Relaxed structures from a DFT study of Mn on Ge's site at the Lomer edge dislocation in Ge (Fd-3m)

They can include metastable forms and reference structures, such as a clean host or a free molecule. Learned potentials proposed many of the starting structures, and made any amorphous part.

The defect in the dipole's cell (Ge559Mn, charge -1, net moment 4 μB), relaxed in r2SCAN:
560
Lattice="19.962 -20.1924 -2.0262 19.9653 20.1924 1.9898 0 0 16.0607" pbc="T T T"
Ge 27.87 -0.616 -0.069
Ge 20.033 -18.034 -0.018
Ge 18.15 -16.552 -0.018
Ge 22.142 -16.592 -0.021
Ge 20.482 -12.271 -0.019
Ge 24.496 -12.271 -0.023
Ge 16.579 -12.21 -0.014
Ge 12.645 -12.091 -0.011
Ge 14.651 -10.767 -0.013
Ge 18.553 -10.792 -0.016
Ge 22.494 -10.821 -0.022
Ge 26.567 -10.849 -0.025
Ge 8.647 -6.77 -0.007
Ge 12.64 -6.773 -0.011
Ge 16.521 -6.605 -0.014
Ge 20.401 -6.485 -0.019
Ge 24.432 -6.448 -0.025
Ge 28.561 -6.311 -0.029
Ge 32.663 -6.314 -0.03
Ge 10.644 -5.473 -0.009
Ge 6.783 -5.262 -0.007
Ge 14.506 -5.266 -0.011
Ge 18.359 -5.054 -0.016
Ge 22.342 -5.024 -0.018
Ge 26.407 -4.954 -0.025
Ge 34.816 -4.955 -0.032
Ge 30.617 -4.784 -0.031
Ge 9.404 -1.307 -0.009
Ge 11.898 -1.307 -0.009
Ge 5.635 -0.82 -0.003
Ge 15.671 -0.816 -0.013
Ge 1.6 -0.744 -0.002
Ge 19.728 -0.725 -0.008
Ge 37.485 -0.69 -0.035
Ge 23.813 -0.637 -0.016
Ge 33.375 -0.553 -0.031
Ge 19.676 -19.443 1.99
Ge 22.326 -15.157 1.987
Ge 18.342 -15.133 1.989
Ge 20.384 -13.7 1.987
Ge 24.419 -13.739 1.984
Ge 16.504 -13.582 1.993
Ge 10.636 -9.433 1.996
Ge 14.657 -9.425 1.994
Ge 18.558 -9.395 1.991
Ge 22.499 -9.366 1.985
Ge 26.57 -9.343 1.982
Ge 30.609 -9.338 1.98
Ge 8.627 -8.102 1.999
Ge 12.649 -8.107 1.995
Ge 16.583 -7.979 1.993
Ge 20.488 -7.915 1.988
Ge 24.502 -7.916 1.984
Ge 28.585 -7.828 1.981
Ge 10.648 -4.171 1.998
Ge 6.873 -3.9 2
Ge 14.426 -3.901 1.996
Ge 18.186 -3.632 1.99
Ge 22.182 -3.58 1.986
Ge 26.284 -3.489 1.982
Ge 34.945 -3.492 1.976
Ge 30.61 -3.253 1.98
Ge 8.876 -2.595 1.998
Ge 12.422 -2.599 1.998
Ge 5.192 -2.217 2.004
Ge 16.108 -2.218 1.993
Ge 20.068 -2.149 1.989
Ge 24.096 -2.086 1.985
Ge 37.143 -2.109 1.972
Ge 28.267 -1.979 1.982
Ge 32.971 -1.973 1.976
Ge 8.274 1.973 2.002
Ge 13.027 1.973 1.995
Ge 4.099 2.114 2.006
Ge 17.213 2.121 1.992
Mn 24.971 2.066 1.987
Ge 21.296 2.224 1.988
Ge 36.036 2.222 1.974
Ge 28.749 2.568 1.981
Ge 32.34 2.611 1.979
Ge 10.648 3.238 1.998
Ge 6.299 3.495 2.001
Ge 15 3.496 1.995
Ge 19.132 3.61 1.991
Ge 23.166 3.765 1.988
Ge 26.668 3.8 1.986
Ge 34.353 3.906 1.977
Ge 30.534 4.155 1.98
Ge 8.619 7.826 1.999
Ge 12.673 7.825 1.997
Ge 16.754 7.923 1.994
Ge 20.755 7.935 1.989
Ge 24.659 7.977 1.985
Ge 28.576 8.091 1.983
Ge 10.646 9.332 1.998
Ge 14.685 9.344 1.995
Ge 18.749 9.382 1.992
Ge 22.692 9.404 1.986
Ge 26.58 9.426 1.984
Ge 30.592 9.418 1.98
Ge 24.736 13.587 1.984
Ge 16.827 13.744 1.994
Ge 20.859 13.705 1.99
Ge 22.899 15.138 1.987
Ge 18.918 15.162 1.99
Ge 20.04 -18.034 3.997
Ge 18.16 -16.551 3.997
Ge 22.146 -16.591 3.994
Ge 20.483 -12.271 3.996
Ge 24.497 -12.271 3.991
Ge 16.579 -12.211 4
Ge 12.645 -12.094 3.999
Ge 14.65 -10.769 3.999
Ge 18.553 -10.792 3.998
Ge 22.494 -10.821 3.992
Ge 26.567 -10.849 3.989
Ge 8.647 -6.771 4.007
Ge 12.64 -6.773 4.003
Ge 16.521 -6.605 4.001
Ge 20.401 -6.484 3.994
Ge 24.432 -6.448 3.992
Ge 28.561 -6.31 3.99
Ge 32.663 -6.314 3.987
Ge 10.644 -5.473 4.005
Ge 6.784 -5.262 4.008
Ge 14.506 -5.266 4.002
Ge 18.359 -5.053 3.997
Ge 22.343 -5.024 3.991
Ge 26.407 -4.954 3.989
Ge 34.816 -4.955 3.984
Ge 30.617 -4.784 3.99
Ge 9.404 -1.307 4.006
Ge 11.898 -1.307 4.005
Ge 5.636 -0.819 4.011
Ge 15.67 -0.816 3.998
Ge 1.601 -0.743 4.013
Ge 19.727 -0.726 3.988
Ge 37.485 -0.689 3.979
Ge 23.814 -0.633 3.982
Ge 27.87 -0.615 4.033
Ge 33.374 -0.552 3.983
Ge 7.865 0.556 4.009
Ge 13.436 0.556 4.002
Ge 3.758 0.695 4.013
Ge 17.552 0.698 3.996
Ge 21.617 0.772 3.978
Ge 25.774 0.838 3.974
Ge 35.604 0.821 3.982
Ge 29.354 1.293 3.986
Ge 31.84 1.314 3.985
Ge 10.646 4.775 4.006
Ge 6.432 4.958 4.009
Ge 14.858 4.959 4.002
Ge 18.921 5.044 3.997
Ge 22.849 5.103 3.998
Ge 26.7 5.225 3.969
Ge 34.457 5.267 3.983
Ge 30.582 5.466 3.982
Ge 8.592 6.306 4.007
Ge 12.698 6.306 4.004
Ge 16.828 6.456 4.002
Ge 20.835 6.533 4.017
Ge 24.716 6.615 4.003
Ge 28.571 6.745 3.98
Ge 32.584 6.765 3.981
Ge 14.686 10.847 4.003
Ge 18.751 10.831 4.001
Ge 22.693 10.799 3.994
Ge 26.589 10.768 3.991
Ge 24.666 12.216 3.992
Ge 16.751 12.278 4.002
Ge 20.764 12.278 3.997
Ge 12.674 12.361 4.005
Ge 19.098 16.596 3.999
Ge 23.083 16.555 3.996
Ge 21.204 18.04 3.996
Ge 19.679 -19.443 6.005
Ge 22.329 -15.156 6.002
Ge 18.347 -15.132 6.005
Ge 20.387 -13.699 6.003
Ge 24.421 -13.739 5.999
Ge 16.51 -13.581 6.008
Ge 10.636 -9.435 6.009
Ge 14.657 -9.427 6.007
Ge 18.558 -9.396 6.005
Ge 22.498 -9.368 6
Ge 26.57 -9.345 5.997
Ge 30.61 -9.339 5.995
Ge 8.63 -8.101 6.016
Ge 12.649 -8.108 6.008
Ge 16.583 -7.98 6.007
Ge 20.487 -7.916 6.001
Ge 24.5 -7.919 5.997
Ge 28.584 -7.83 5.996
Ge 10.648 -4.171 6.013
Ge 6.873 -3.9 6.015
Ge 14.424 -3.903 6.011
Ge 18.184 -3.63 6.001
Ge 22.172 -3.584 5.995
Ge 26.284 -3.493 6
Ge 34.947 -3.491 5.992
Ge 30.626 -3.264 6.011
Ge 8.876 -2.595 6.013
Ge 12.421 -2.598 6.012
Ge 5.193 -2.217 6.019
Ge 16.105 -2.218 6.007
Ge 20.064 -2.142 5.997
Ge 24.088 -2.091 5.988
Ge 37.145 -2.108 5.987
Ge 28.286 -2.006 6.022
Ge 32.976 -1.972 5.992
Ge 8.275 1.972 6.016
Ge 13.024 1.971 6.009
Ge 4.102 2.114 6.02
Ge 17.199 2.115 6.004
Ge 21.225 2.161 5.996
Ge 25.167 2.172 5.989
Ge 36.051 2.221 5.988
Ge 28.821 2.596 5.987
Ge 32.371 2.601 5.992
Ge 10.648 3.238 6.013
Ge 6.301 3.495 6.016
Ge 14.996 3.495 6.009
Ge 19.114 3.604 6.002
Ge 23.103 3.645 5.983
Ge 26.81 3.894 5.998
Ge 34.373 3.906 5.992
Ge 30.593 4.17 5.993
Ge 8.619 7.826 6.014
Ge 12.673 7.825 6.012
Ge 16.755 7.923 6.01
Ge 20.75 7.946 6.018
Ge 24.665 7.99 6.003
Ge 28.577 8.088 5.989
Ge 10.646 9.332 6.013
Ge 14.685 9.343 6.011
Ge 18.744 9.388 6.016
Ge 22.691 9.408 6.004
Ge 26.588 9.432 6.001
Ge 30.592 9.416 5.989
Ge 24.737 13.588 5.999
Ge 16.827 13.744 6.01
Ge 20.86 13.705 6.005
Ge 22.899 15.138 6.003
Ge 18.919 15.162 6.006
Ge 20.042 -18.034 8.012
Ge 22.148 -16.591 8.009
Ge 18.162 -16.55 8.012
Ge 20.484 -12.271 8.011
Ge 24.497 -12.272 8.007
Ge 16.581 -12.209 8.016
Ge 12.651 -12.089 8.019
Ge 26.568 -10.851 8.004
Ge 14.655 -10.765 8.017
Ge 18.555 -10.79 8.014
Ge 22.495 -10.821 8.007
Ge 8.65 -6.769 8.023
Ge 12.638 -6.778 8.019
Ge 16.52 -6.606 8.015
Ge 20.398 -6.486 8.007
Ge 24.428 -6.453 8.006
Ge 28.56 -6.313 8.005
Ge 32.666 -6.32 8.007
Ge 10.646 -5.472 8.021
Ge 6.785 -5.261 8.023
Ge 14.505 -5.268 8.018
Ge 18.358 -5.052 8.01
Ge 22.341 -5.028 8.004
Ge 26.401 -4.96 8.005
Ge 34.814 -4.953 7.999
Ge 30.621 -4.795 8.009
Ge 9.402 -1.308 8.021
Ge 11.896 -1.309 8.02
Ge 5.636 -0.82 8.027
Ge 15.662 -0.82 8.014
Ge 1.602 -0.743 8.028
Ge 19.7 -0.742 8.011
Ge 23.74 -0.692 8.008
Ge 37.487 -0.69 7.995
Ge 27.837 -0.564 8.006
Ge 33.381 -0.552 7.999
Ge 7.865 0.556 8.024
Ge 13.432 0.556 8.017
Ge 3.759 0.696 8.028
Ge 17.539 0.696 8.012
Ge 21.583 0.755 8.007
Ge 25.61 0.83 8.019
Ge 35.609 0.824 7.997
Ge 29.355 1.314 7.999
Ge 31.847 1.314 8.001
Ge 10.648 4.774 8.02
Ge 6.434 4.958 8.024
Ge 14.862 4.957 8.017
Ge 18.927 5.036 8.011
Ge 22.904 5.054 8
Ge 26.74 5.26 8.003
Ge 34.464 5.268 8
Ge 30.6 5.473 8.001
Ge 8.594 6.306 8.022
Ge 12.701 6.305 8.019
Ge 16.835 6.453 8.016
Ge 20.866 6.497 8.01
Ge 24.734 6.613 8.006
Ge 28.601 6.77 8.005
Ge 32.597 6.772 8
Ge 14.687 10.846 8.02
Ge 18.75 10.835 8.022
Ge 22.694 10.801 8.011
Ge 26.592 10.77 8.009
Ge 24.668 12.218 8.008
Ge 16.75 12.281 8.02
Ge 20.764 12.279 8.013
Ge 12.675 12.36 8.021
Ge 19.1 16.598 8.013
Ge 23.084 16.557 8.01
Ge 21.205 18.041 8.01
Ge 19.679 -19.443 10.02
Ge 22.329 -15.157 10.018
Ge 18.347 -15.132 10.021
Ge 20.387 -13.699 10.018
Ge 24.421 -13.739 10.014
Ge 16.51 -13.581 10.024
Ge 10.636 -9.436 10.034
Ge 14.657 -9.425 10.027
Ge 18.558 -9.394 10.022
Ge 22.496 -9.369 10.016
Ge 26.569 -9.347 10.012
Ge 30.61 -9.341 10.009
Ge 8.63 -8.1 10.03
Ge 12.649 -8.108 10.03
Ge 16.584 -7.977 10.025
Ge 20.488 -7.914 10.018
Ge 24.499 -7.922 10.014
Ge 28.583 -7.833 10.011
Ge 10.647 -4.171 10.029
Ge 6.873 -3.9 10.031
Ge 14.422 -3.904 10.026
Ge 18.178 -3.637 10.02
Ge 22.16 -3.601 10.016
Ge 26.274 -3.497 10.012
Ge 34.946 -3.491 10.007
Ge 30.61 -3.25 10.01
Ge 8.875 -2.595 10.029
Ge 12.42 -2.599 10.028
Ge 5.193 -2.217 10.034
Ge 16.102 -2.219 10.023
Ge 20.056 -2.151 10.02
Ge 24.074 -2.114 10.016
Ge 37.144 -2.108 10.003
Ge 28.246 -1.972 10.013
Ge 32.974 -1.97 10.007
Ge 8.275 1.972 10.032
Ge 13.023 1.971 10.025
Ge 4.103 2.114 10.036
Ge 17.196 2.113 10.022
Ge 21.215 2.157 10.018
Ge 25.153 2.214 10.017
Ge 36.054 2.222 10.005
Ge 28.827 2.599 10.011
Ge 32.374 2.6 10.01
Ge 10.648 3.238 10.028
Ge 6.301 3.496 10.031
Ge 14.994 3.495 10.025
Ge 19.11 3.604 10.021
Ge 23.087 3.649 10.019
Ge 26.823 3.904 10.013
Ge 34.375 3.907 10.008
Ge 30.599 4.173 10.01
Ge 8.62 7.824 10.03
Ge 12.675 7.824 10.027
Ge 16.759 7.919 10.023
Ge 20.769 7.921 10.019
Ge 24.665 7.981 10.015
Ge 28.59 8.101 10.013
Ge 10.648 9.33 10.028
Ge 14.69 9.34 10.025
Ge 18.758 9.373 10.022
Ge 22.695 9.404 10.016
Ge 26.589 9.428 10.015
Ge 30.602 9.426 10.011
Ge 24.738 13.589 10.015
Ge 16.825 13.749 10.024
Ge 20.86 13.708 10.02
Ge 22.9 15.139 10.018
Ge 18.919 15.164 10.021
Ge 20.04 -18.034 12.028
Ge 18.16 -16.551 12.028
Ge 22.146 -16.591 12.025
Ge 20.482 -12.271 12.027
Ge 24.496 -12.272 12.022
Ge 16.579 -12.21 12.032
Ge 12.644 -12.094 12.038
Ge 26.567 -10.851 12.02
Ge 14.65 -10.768 12.035
Ge 18.553 -10.791 12.03
Ge 22.493 -10.822 12.024
Ge 8.647 -6.771 12.039
Ge 12.64 -6.773 12.036
Ge 16.521 -6.604 12.034
Ge 20.398 -6.487 12.028
Ge 24.429 -6.454 12.021
Ge 28.56 -6.314 12.017
Ge 32.667 -6.321 12.01
Ge 10.644 -5.473 12.037
Ge 6.784 -5.262 12.039
Ge 14.506 -5.265 12.035
Ge 18.359 -5.051 12.032
Ge 22.34 -5.029 12.029
Ge 26.402 -4.96 12.02
Ge 34.817 -4.956 12.012
Ge 30.622 -4.795 12.009
Ge 9.402 -1.308 12.037
Ge 11.896 -1.309 12.036
Ge 5.636 -0.819 12.042
Ge 15.662 -0.82 12.031
Ge 1.602 -0.743 12.044
Ge 19.7 -0.743 12.03
Ge 23.739 -0.695 12.023
Ge 37.487 -0.69 12.01
Ge 27.837 -0.565 12.021
Ge 33.381 -0.552 12.013
Ge 7.865 0.556 12.04
Ge 13.431 0.556 12.033
Ge 3.759 0.696 12.043
Ge 17.539 0.696 12.03
Ge 21.582 0.754 12.029
Ge 25.608 0.828 12.016
Ge 35.609 0.824 12.012
Ge 29.355 1.314 12.022
Ge 31.846 1.315 12.019
Ge 10.648 4.774 12.037
Ge 6.434 4.958 12.04
Ge 14.862 4.957 12.034
Ge 18.927 5.036 12.031
Ge 22.904 5.054 12.037
Ge 26.74 5.26 12.024
Ge 34.464 5.268 12.016
Ge 30.6 5.473 12.02
Ge 8.594 6.306 12.037
Ge 12.701 6.305 12.035
Ge 16.835 6.453 12.032
Ge 20.866 6.497 12.03
Ge 24.734 6.612 12.024
Ge 28.602 6.77 12.022
Ge 32.596 6.772 12.017
Ge 14.69 10.841 12.032
Ge 18.751 10.834 12.024
Ge 22.695 10.801 12.022
Ge 26.593 10.771 12.02
Ge 24.668 12.218 12.022
Ge 16.751 12.279 12.027
Ge 20.765 12.279 12.025
Ge 12.68 12.351 12.034
Ge 19.099 16.597 12.029
Ge 23.084 16.556 12.026
Ge 21.205 18.041 12.026
Ge 19.676 -19.443 14.035
Ge 22.326 -15.157 14.033
Ge 18.342 -15.133 14.037
Ge 20.383 -13.7 14.034
Ge 24.419 -13.739 14.03
Ge 16.504 -13.582 14.039
Ge 10.635 -9.433 14.046
Ge 14.656 -9.425 14.041
Ge 18.557 -9.396 14.038
Ge 22.498 -9.368 14.031
Ge 26.569 -9.345 14.027
Ge 30.61 -9.339 14.024
Ge 8.627 -8.102 14.046
Ge 12.649 -8.107 14.043
Ge 16.583 -7.979 14.04
Ge 20.487 -7.916 14.036
Ge 24.501 -7.919 14.03
Ge 28.584 -7.831 14.026
Ge 10.648 -4.171 14.044
Ge 6.873 -3.9 14.046
Ge 14.425 -3.901 14.043
Ge 18.185 -3.63 14.04
Ge 22.172 -3.587 14.036
Ge 26.284 -3.495 14.024
Ge 34.948 -3.493 14.021
Ge 30.626 -3.266 14.009
Ge 8.876 -2.595 14.045
Ge 12.421 -2.598 14.044
Ge 5.193 -2.217 14.049
Ge 16.105 -2.216 14.04
Ge 20.065 -2.143 14.044
Ge 24.087 -2.095 14.043
Ge 37.145 -2.109 14.017
Ge 28.287 -2.008 14.003
Ge 32.977 -1.973 14.019
Ge 8.274 1.972 14.048
Ge 13.024 1.971 14.042
Ge 17.2 2.114 14.04
Ge 21.225 2.161 14.04
Ge 25.166 2.169 14.046
Ge 36.051 2.221 14.021
Ge 28.821 2.595 14.034
Ge 32.371 2.601 14.027
Ge 10.648 3.238 14.044
Ge 6.301 3.495 14.047
Ge 14.996 3.495 14.042
Ge 19.114 3.605 14.041
Ge 26.809 3.892 14.028
Ge 34.373 3.906 14.024
Ge 30.592 4.17 14.028
Ge 8.619 7.824 14.045
Ge 12.673 7.824 14.042
Ge 16.755 7.922 14.039
Ge 20.75 7.946 14.021
Ge 24.665 7.989 14.027
Ge 28.576 8.086 14.038
Ge 10.646 9.33 14.043
Ge 14.686 9.341 14.041
Ge 18.744 9.388 14.029
Ge 22.691 9.408 14.029
Ge 26.588 9.432 14.028
Ge 30.592 9.415 14.033
Ge 24.737 13.588 14.03
Ge 16.828 13.744 14.037
Ge 20.86 13.705 14.035
Ge 22.899 15.138 14.033
Ge 18.919 15.162 14.035
Ge 4.101 2.114 14.051
Ge 23.103 3.644 14.055
Ge 13.437 0.556 16.049
Ge 17.553 0.698 16.048
Ge 35.604 0.821 16.026
Ge 29.354 1.291 16.035
Ge 31.84 1.314 16.033
Ge 14.858 4.959 16.048
Ge 18.92 5.044 16.045
Ge 22.848 5.103 16.038
Ge 34.456 5.267 16.032
Ge 30.581 5.466 16.039
Ge 16.828 6.455 16.047
Ge 20.834 6.533 16.024
Ge 24.715 6.615 16.028
Ge 28.569 6.743 16.047
Ge 32.583 6.765 16.036
Ge 14.686 10.846 16.048
Ge 18.751 10.831 16.044
Ge 22.692 10.799 16.039
Ge 26.589 10.768 16.038
Ge 24.666 12.216 16.037
Ge 16.751 12.278 16.045
Ge 20.764 12.278 16.041
Ge 12.675 12.36 16.048
Ge 19.1 16.596 16.044
Ge 23.084 16.555 16.041
Ge 21.205 18.04 16.041
Ge 7.865 0.556 16.055
Ge 3.758 0.695 16.059
Ge 21.619 0.772 16.058
Ge 25.771 0.834 16.063
Ge 10.646 4.775 16.052
Ge 6.432 4.958 16.055
Ge 26.697 5.221 16.058
Ge 8.592 6.306 16.053
Ge 12.698 6.305 16.05
